Simulation summary

[r2SCAN] Al3Ti2SbSiO13 in P3: mean atomic volume = 11 Å³ per atom
[HSE06+D3] LiBe3NOF8 in R3: mean atomic volume = 16 Å³ per atom
[r2SCAN] GaGeO2N in C2/m: mean atomic volume = 11 Å³ per atom
[r2SCAN] SbAsSe3 in P21/c: mean atomic volume = 30 Å³ per atom